Q: What does HSE06 give for the (010) surface plane of LaN2OTa (Pbcm) (5.6 Å film)?
A: The calculated energy gap is 3.20 eV.
As measured, bulk LaN2OTa (perovskite) has an optical gap of 2.0 eV (powder, from absorption onset wavelength, diffuse reflectance).

Task: estimate the PBEsol result for the (100) surface of MnFe3Co (Imm2) (3.6 Å film) (remark: doubtful).
Answer: calculated energy gap 0.00 eV

Task: estimate the MS-PBEl result for the neutral Cu_i defect in ordered Cd0.375Zn0.625S0.625Se0.375 (Cm) (32-atom cell, from the pure elements) (remark: doubtful: it includes the strain energy of another functional's geometry).
Answer: formation energy E_f 2.66 eV

Task: estimate the OFR2 result for an isolated sheet of magnesium tungsten oxide (MgWO4) (C2/c) (1 layer).
Answer: ionization energy 8.16 eV

Task: estimate the PBEsol result for a film with its surfaces parallel to the (101) planes of AlY4Zn (about 10 Å thick).
Answer: calculated energy gap 0.00 eV

Task: estimate the LDA result for Al3CaCu2 (P6/mmm) (remark: doubtful).
Answer: DOS within ~0.4 eV of EF 0.307 states/eV per atom

Task: estimate the HSE06 result for the Sn_Sb defect in ordered GaP0.75Sb0.25 (P1) (1 in 4).
Answer: energy of substitution 1.11 eV

Task: estimate the optB86b-vdW result for the (10-10) surface plane of Al3NiY3Zn2 (P-62m) (18.0 Å film).
Answer: DOS within ~0.2 eV of EF 0.763 states/eV per atom